RPBE run on hcp Mg (P63/mmc) (remark: not checked against measurements) finished: EPC constant λ = 0.255, transport electron-phonon coupling constant λtr along a = 0.213, λtr along the c axis = 0.209, logarithmic mean phonon energy, ω_log = 19.8 meV [experiment: electron–phonon coupling constant 0.35 (empirical, from tunnelling, Tc and specific heat)]
HSE06 run on 4H-SiC, P–vacancy defect pair (P_C–V_Si), h site of Si, k site of C, net magnetization 0 μB in the -1 charge state and 1 μB in the -2 charge state, -2 charge state in a metastable structure (remark: the same atoms are lower as another defect) finished: mass-weighted lattice relaxation ΔQ between the -1 and -2 charge states = 2.12 amu^½ Å, largest shift in atomic position between the relaxed -1 and -2 charge states = 0.29 Å
r²SCAN run on amorphous In-Ga-Zn-O (In:Ga:Zn = 1:2:1), O atom (neighbours Ga at 1.92 Å (which has 4 O), In at 2.14 Å (4 O), In at 2.17 Å (6 O); 1.97 Å from the defect) at an O vacancy holding one H (charge 0; as H on metal; the missing O was bonded to 1 In and 2 Ga; nearest metals In at 1.7 Å, Ga at 1.8 Å, In at 2.7 Å, Ga at 2.8 Å and Ga at 3.3 Å) (remark: not checked against measurements; a learned potential made the glass; it may ionize in a larger cell; this form is never the stable one in HSE06) finished: ¹⁷O Fermi contact term = -66.0 MHz, smallest-magnitude principal value of the ¹⁷O hyperfine tensor = -50.0 MHz, intermediate-magnitude principal value of the ¹⁷O hyperfine tensor = -51.0 MHz, largest-magnitude principal component of the oxygen-17 hyperfine interaction = -96.0 MHz
r2SCAN molecular dynamics run on Si3N4, recoiling N atom, β-Si3N4 structure, on a threefold axis, bonded to 3 Si, 182-atom cell at 0 K, kicked about 3° off the line of one of its bonds, away from that neighbour, 58° from pointing at a bonded neighbour, 92° from the c axis, on a line that passes 1.2 Å from the N atom 2.5 Å ahead (remark: not checked against measurements) finished: threshold displacement energy for any permanent damage = 16.4 eV, minimum recoil energy to create a vacancy–interstitial pair of either the recoiling atom or another atom = 16.4 eV
RPBE//rev-vdW-DF2 run on the reaction CH2CC* → CH2* + C2* on Mo(111) (remark: not checked against measurements) finished: reaction energy with each species adsorbed separately = -0.02 eV
harmonic transition-state theory on optB88-vdW//rev-vdW-DF2 run on splitting of RuO3(OH)* into RuO3* and OH* on the RuAl(100) surface with aluminum as the outermost layer (remark: the same calculation in rev-vdW-DF2 missed its lab check on barriers) finished: 200 °C forward rate constant, log10(k/s⁻¹) = 9.7, 300 °C forward rate constant, log10(k/s⁻¹) = 10.3, 400 °C forward rate constant, log10(k/s⁻¹) = 10.8, log10 of the reverse rate constant in s⁻¹ at 300 °C, per site at unit coverages = 10.0
ωB97M-V/SMD//B3LYP-D4 run on aqueous oxidation of the Si-Si bond of SiH3-SiH3 (a cluster model of silicon) by H2O2 with F⁻, 3 additional explicit water molecules, 1 M preassociated etchant, stepwise oxidation (remark: this method missed its lab check) finished: complexation free energy at 25 °C (reactant complex minus separated reactants) = 23.1 kJ mol⁻¹, ΔG‡(TS1) relative to separated reactants (Si–O formation + 2 H transfers, 25 °C) = 71.6 kJ mol⁻¹, ΔG(INT) vs. separated reactants (adduct, 25 °C) = 69.0 kJ mol⁻¹, Gibbs free energy change from the separate reactants to transition state 2 (Si–O bond formation, Si–Si and O–O bond rupture, H transfer) at 25 °C = 101.5 kJ mol⁻¹, relative free energy of the product complex (PC) at 25 °C, with the sum of the isolated reactants set to zero = -489.1 kJ mol⁻¹
HSE06 run on an O vacancy with added N near the interface of amorphous HfO2 on amorphous InGa3Zn2O8, 5.8 Å into the amorphous HfO2 from interface 1 (remark: one site in one model) finished: net spin moment, q = -1 = 0.00 μB, shortest bond distance from the N atom, to a neighbouring Hf, charge state -1 = 1.998 Å, IAO atomic charge of N for the defect in charge state -1 = -0.91 e
ωB97M-V/SMD//B3LYP-D4 with 12 explicit outer waters run on RuO2F(OH)2⁻ (aq), TBPY-5 geometry, singlet spin state (remark: a closed shell was kept, though an open one is lower) finished: total intrinsic atomic orbital (IAO) charge on the outer waters = -0.25 e
transition-state theory on HSE06-D3(BJ)//r2SCAN+rVV10 run on (100) surface of Si0.5Ge0.5 in the 2×1 reconstruction with one H at each end of every dimer, etch step (*Ge)(*GeH)(*Si)SiH + HF(g) → (*GeH)(*Si)SiHF + *GeH (HF breaking the Si-Ge back bond), reactant geometry at Si: r(Si–H) = 1.49, r(Si–Si) = 2.36, r(Si–Ge) = 2.40 and 2.45 Å, scissile bond 2.40 Å, A_cell = 1.22 nm² (remark: r2SCAN+rVV10 missed its lab check on barriers; one random arrangement of the alloy) finished: log10 of the forward rate per vacant site (s⁻¹) from the gas at a reactant partial pressure of 1 Torr and 25 °C = -20.7, log10 of the forward rate per vacant site (s⁻¹) from the gas at a reactant partial pressure of 1 Torr and 250 °C = -10.4, log10 of the forward rate per vacant site (s⁻¹) from the gas at a reactant partial pressure of 1 Torr and 600 °C = -4.9, log10 of the rate constant in s⁻¹ for passage from the adsorbed state through the TS at 25 °C = -14.5, log10 of the rate constant in s⁻¹ for passage from the adsorbed state through the TS at 250 °C = -3.2
r2SCAN+rVV10 on r2SCAN geometries run on Si (Fd-3m), (111) cleavage through a layer of interstitial H, 1 H per 2 primitive in-plane unit cells (planar density 3.9 × 10¹⁴ cm⁻²), electrically neutral cell, fracture plane between layers initially 2.36 Å apart (remark: not checked against measurements) finished: change in unrelaxed cleavage energy per H atom with respect to the pristine crystal = -2.29 eV, rigid-block cohesive strength estimated at the separation of maximum traction in r2SCAN = 13.6 GPa, relative change in peak traction compared with the pure crystal, estimated at the r2SCAN peak opening = -40.3 %
PBE0-D3(BJ)//ωB97X-D3(BJ) run on gas-phase ion-pair formation e⁻ + ZrCpBr3 → ZrBr3⁺ + Cp⁻ + e⁻ (remark: not checked against measurements) finished: Eth (thermochemical, 0 K) = 10.10 eV
HSE06 on r2SCAN geometries run on InAs (P63mc), inversion boundary (IDB* model) with (11-20) boundary plane, repeat distance 30 Å (remark: not checked against measurements) finished: calculated Eg without the fault = 0.387 eV
harmonic transition-state theory on optB88-vdW//rev-vdW-DF2 run on HCOOH* dissociation to HCOO* + H* at the (211) surface of rhodium (remark: the same calculation in rev-vdW-DF2 missed its lab check on barriers) finished: 200 °C forward rate constant, log10(k/s⁻¹) = 10.4, 300 °C forward rate constant, log10(k/s⁻¹) = 10.8, 400 °C forward rate constant, log10(k/s⁻¹) = 11.1, log10 of the reverse rate constant in s⁻¹ at 300 °C, per site at unit coverages = 3.1, log₁₀ of the surface reaction probability per collision from the gas phase at 300 °C = 0.0
r2SCAN+rVV10 run on amorphous SiO2 surface with a coverage of 4.1 OH/nm², etch step (*O)2SiF2 + HF(g) + iPrOH(g) → (*O)SiF3 + *OH + CH3(CH(CH3)(OH))(g) (HF breaking the Si-O back bond, with iPrOH as the proton's relay; once the site has reacted with 1 HF), Si site with initial bond lengths Si-F 1.57, 1.58 Å and Si-O 1.60, 1.61 Å, breaking the 1.61 Å bond, 1.45 nm² cell (remark: one patch of a glass that a learned potential made; one site of one small amorphous model; the surface is metastable, as it has a lower form) finished: r(Si–F) (newly formed bond, product) = 1.57 Å, r(O–H) (newly formed bond, product) = 0.97 Å
r²SCAN run on amorphous InGaZnO4, O atom (bonded to 2 Ga and 1 Zn; to 2 Ga and 2 Zn without the defect; 3.35 Å from the defect) at an O vacancy (charge +2; the missing O was bonded to 1 In, 1 Ga and 2 Zn; nearest metals Zn at 1.9 Å, Ga at 2.4 Å, Zn at 2.5 Å, In at 2.6 Å and Ga at 3.4 Å) (remark: not checked against measurements; a learned potential made the glass; includes a lasting rearrangement of the glass; without the cell's charged background, about 0.2 eV higher per unit of positive charge; with the core hole its sign may differ) finished: initial-state chemical shift of the O 1s binding energy from its mean in the defect-free film = -0.11 eV, O 1s binding energy shift without final-state effects, relative to the same atom in the absence of the defect = -0.36 eV
RPBE on rescaled r2SCAN geometries run on Al (Fm-3m), freestanding (110) thin film (t = 0.71 nm), 5-atomic-layer film with current flowing along [1-10] at 300 K (remark: not checked against measurements) finished: ballistic conductance per unit width = 12.4 G₀/nm, ballistic electrical conductance divided by cross-section area = 1.34 ×10¹⁵ S/m², Sharvin conductance per unit area relative to the bulk value = 0.929, electrical conductivity normalized to the bulk value for the same constant relaxation time = 0.903
GGA-PBEsol run on wurtzite AlN with Ca on 8.33% of the cation sites and Ti on 8.33% of the cation sites, (0001) film at +2% biaxial strain, one quasi-random Al40Ca4Ti4N48 cell (remark: not checked against measurements) finished: stiffened longitudinal acoustic velocity along c = 9.13 km s⁻¹
HSE06 on r2SCAN geometries run on amorphous In-Ga-Zn-O (In:Ga:Zn = 5:1:6), In atom (bonded to 5 O; 2.61 Å from the defect) at interstitial H (charge -1; as a hydroxyl; nearest metals Zn at 2.3 Å, In at 2.6 Å, In at 2.8 Å, Zn at 2.9 Å and In at 2.9 Å) (remark: such values missed their lab check, which had only other elements; a learned potential made the glass; it may ionize in a larger cell; metals trap two of the electrons, and in HSE06 such forms are almost never as stable as charge +1) finished: ¹¹⁵In NMR quadrupolar coupling parameter C_Q = 232 MHz
HSE06 on r2SCAN geometries run on amorphous In-Ga-Zn oxide (In:Ga:Zn = 2:1:1), O atom (bonded to 2 In, 1 Ga and 1 Zn at 1.87 to 2.26 Å), defect-free, quenched sample 3 (remark: such values missed their lab check; a learned potential made the glass) finished: C_Q (e²qQ/h) of ¹⁷O = 2.29 MHz
scalar-relativistic r2SCAN run on single gas-phase pair of neutral C and Al atoms, lowest-energy electronic state found finished: ΔE from the lowest to the next-lowest electronic configuration found at R = 1.3 Å = 0.68 eV, ΔE from the lowest to the next-lowest electronic configuration found at R = 1.4 Å = 0.57 eV, ΔE from the lowest to the next-lowest electronic configuration found at R = 1.5 Å = 0.09 eV, ΔE from the lowest to the next-lowest electronic configuration found at R = 1.6 Å = 0.32 eV
r2SCAN + harmonic transition-state theory run on Ni2Si (Pnma), C interstitial migration, along the [010] axis of maximum diffusivity (remark: not checked against measurements) finished: common logarithm of the diffusion constant in m² s⁻¹ at 100 °C = -18.3, common logarithm of the diffusion constant in m² s⁻¹ at 400 °C = -12.9, common logarithm of the diffusion constant in m² s⁻¹ at 800 °C = -10.4, activation energy for diffusion from the Arrhenius slope at 400 °C = 0.90 eV, log₁₀ of the diffusivity prefactor in m²/s at 400 °C = -6.2
HSE06 run on sinoite (Si2N2O), B at the Si position, most favourable atomic arrangement for each defect charge (remark: the supercell may bias an open shell's anisotropy; not checked against measurements) finished: ε(+1/0) − E_VBM at ΔV/V = -1.5% (hydrostatic) = 0.282 eV, ε(+1/0) − E_VBM at ΔV/V = +1.5% (hydrostatic) = 0.238 eV, (+1/0) charge transition level above the VBM at -2% biaxial strain in the (001) plane = 0.399 eV, (+1/0) charge transition level above the VBM at +2% biaxial strain in the (001) plane = 0.192 eV, CTL (+1/0) referenced to the valence band edge at -1% strain, uniaxial loading along [100] = 0.287 eV, CTL (+1/0) referenced to the valence band edge at +1% strain, uniaxial loading along [100] = 0.227 eV
rev-vdW-DF2 run on substitutional Cl on one Si site 0.4 Å below the Si-terminated ZrSi2(021) surface, axes c < a < b finished: height of Cl relative to the top atomic plane of the clean surface = 0.03 Å, off-center displacement of Cl = 0.61 Å, shortest Cl–Zr distance = 2.76 Å, shortest Cl–Si distance = 3.11 Å, Cl Bader charge = -0.71 e, maximum host-atom displacement Δr_max = 0.21 Å